{"compound": "Au2 Pd1 Sn4", "space_group": "R3̄m, rhombohedral", "method": "DFT (PBEsol)", "lowest q = 0 optical phonon frequency ν_opt (minus sign if imaginary) [cm^-1]": 27.78}
{"compound": "Al1 Sn1 Zn1", "space_group": "P6₃mc, hexagonal", "method": "DFT (PBEsol)", "lowest q = 0 optical phonon frequency ν_opt (minus sign if imaginary) [cm^-1]": 34.16, "phonon-limited basal-plane resistivity at 300 K [uOhm cm]": 18.27, "phonon-limited resistivity along the c axis at 300 K [uOhm cm]": 20.75, "total EPC strength λ": 0.808, "electron mean free path at 300 K [nm]": 6.298}
{"compound": "NaSr2LaTe4", "space_group": "P2/m", "method": "PET-OMAD-S (machine-learned potential)", "lowest q = 0 optical phonon frequency ν_opt (minus sign if imaginary) [cm^-1]": 39.16}
{"compound": "Co1 Pt5", "space_group": "P6̄2m, hexagonal", "method": "HSE06 hybrid DFT", "remark": "doubtful: the run may have ended in a false, metastable or unconverged electronic or spin state", "lowest q = 0 optical phonon frequency ν_opt (minus sign if imaginary) [cm^-1]": -319.9}
{"compound": "Au1 Cu3", "space_group": "Pmmm, orthorhombic", "method": "EAM (force field)", "lowest q = 0 optical phonon frequency ν_opt (minus sign if imaginary) [cm^-1]": 89.09}
{"compound": "As1 Ba1 Br1 Mg1", "space_group": "P4/nmm, tetragonal", "system": "-1% (110) biaxial strain", "method": "HSE06 hybrid DFT", "lowest q = 0 optical phonon frequency ν_opt (minus sign if imaginary) [cm^-1]": 43.14}
{"compound": "Ag2 P2 Zr1", "space_group": "P3̄m1, trigonal", "method": "r2SCAN meta-GGA", "lowest q = 0 optical phonon frequency ν_opt (minus sign if imaginary) [cm^-1]": 77.89}
{"compound": "silica (SiO₂)", "space_group": "C222₁, orthorhombic", "method": "r2SCAN meta-GGA", "lowest q = 0 optical phonon frequency ν_opt (minus sign if imaginary) [cm^-1]": 51.24, "orientationally averaged electronic relative permittivity ε_r,∞": 2.151, "long-wavelength index of refraction (isotropic average)": 1.467, "expt.": "SiO2 (amorphous, fused quartz): refractive index = 1.46 (visible); SiO2 (α-quartz, P3121): electronic permittivity = 2.4"}
{"compound": "BaTiN2", "space_group": "I-42d", "system": "at 5 GPa", "method": "DFT (PBEsol)", "lowest q = 0 optical phonon frequency ν_opt (minus sign if imaginary) [cm^-1]": 83.52, "orientationally averaged electronic relative permittivity ε_r,∞": 7.978, "long-wavelength index of refraction (isotropic average)": 2.825, "birefringence (n_e − n_o)": -0.202}
{"compound": "Ag3 F3 O3 W1", "space_group": "R3, rhombohedral", "method": "Hartree-Fock", "remark": "doubtful: it relaxed to a cell whose proportions differ from the given one's by over 8%", "lowest q = 0 optical phonon frequency ν_opt (minus sign if imaginary) [cm^-1]": 37.90}
{"compound": "Cd1 O6 Pb1 Y2", "space_group": "R3, rhombohedral", "system": "fixed CdBi₂PbO₆ cell", "method": "r2SCAN meta-GGA", "lowest q = 0 optical phonon frequency ν_opt (minus sign if imaginary) [cm^-1]": 85.13}
{"compound": "211 MAX phase Ta₂AlC", "system": "-3% (112̄0) biaxial strain", "method": "DFT (PBEsol)", "lowest q = 0 optical phonon frequency ν_opt (minus sign if imaginary) [cm^-1]": 70.22}
{"compound": "Ga2Al2As3Sb", "space_group": "C2", "system": "-1% biaxial strain in the (001) plane", "method": "DFT (PBEsol)", "lowest q = 0 optical phonon frequency ν_opt (minus sign if imaginary) [cm^-1]": 69.67}
{"compound": "Al3 Ni1 W2", "space_group": "R3̄m, rhombohedral", "method": "HSE06 hybrid DFT", "lowest q = 0 optical phonon frequency ν_opt (minus sign if imaginary) [cm^-1]": 115.2}
{"compound": "Be3Zn2SeTe4", "space_group": "R3m", "system": "-2.25% uniaxial strain along [11-20], other dimensions held", "method": "DFT (PBEsol)", "lowest q = 0 optical phonon frequency ν_opt (minus sign if imaginary) [cm^-1]": 36.56}
{"compound": "Cs2 H9 Mg3 Rb1", "space_group": "R3̄m, rhombohedral", "system": "-2% uniaxial strain parallel to [112̄0]", "method": "r2SCAN meta-GGA", "lowest q = 0 optical phonon frequency ν_opt (minus sign if imaginary) [cm^-1]": 57.30}
{"compound": "In1 Pb1", "space_group": "P4/mmm, tetragonal", "system": "fixed InSn cell", "method": "AM05", "lowest q = 0 optical phonon frequency ν_opt (minus sign if imaginary) [cm^-1]": 42.43}
{"compound": "TaMnIrNi", "space_group": "Pmmm", "method": "r2SCAN meta-GGA", "lowest q = 0 optical phonon frequency ν_opt (minus sign if imaginary) [cm^-1]": 136.5}
{"compound": "Hg1 Mg1 Se1 Te1", "space_group": "Cm, monoclinic", "method": "DFT (PBEsol)", "lowest q = 0 optical phonon frequency ν_opt (minus sign if imaginary) [cm^-1]": 21.15}
{"compound": "Co2 Te1 Y2", "space_group": "P6̄m2, hexagonal", "method": "MACE-MPA-0 (machine-learned potential)", "lowest q = 0 optical phonon frequency ν_opt (minus sign if imaginary) [cm^-1]": 77.01}
{"compound": "BaSrSi", "space_group": "F-43m", "method": "DFT (PBEsol)", "lowest q = 0 optical phonon frequency ν_opt (minus sign if imaginary) [cm^-1]": 97.24}
{"compound": "delafossite copper aluminum oxide", "space_group": "R3̄m, rhombohedral", "method": "DFT (PBEsol)", "lowest q = 0 optical phonon frequency ν_opt (minus sign if imaginary) [cm^-1]": 153.4}
{"compound": "orthorhombic CuGeO3", "space_group": "Pmma", "system": "+1% biaxial strain in the (001) plane, other dimensions held", "method": "MACE-MPA-0+D3(BJ) (machine-learned potential)", "remark": "not the ground state", "lowest q = 0 optical phonon frequency ν_opt (minus sign if imaginary) [cm^-1]": 50.11}
{"compound": "Al1 Ir1 Mo3 Ti3", "space_group": "R3, rhombohedral", "method": "PET-MAD-S 1.6 (machine-learned potential)", "lowest q = 0 optical phonon frequency ν_opt (minus sign if imaginary) [cm^-1]": 125.0}